DFT results

We ran optB88-vdW//rev-vdW-DF2 on CH3OH* → CH3* + OH* on C2H5-precovered Ru(10-15) (5.9 C2H5/nm²) (1.35 nm² surface supercell) (remark: the same calculation in rev-vdW-DF2 missed its lab check on clean surfaces' barriers; the layer rearranges into a higher form than its reference, and a lower one may exist; the layer rearranges into a lower form than its reference; the layer has a lower arrangement that the search missed; the search may have missed a lower arrangement of the layer) and found that its reverse barrier height, E_b,rev, from products at infinite separation on the surface is 2.00 eV.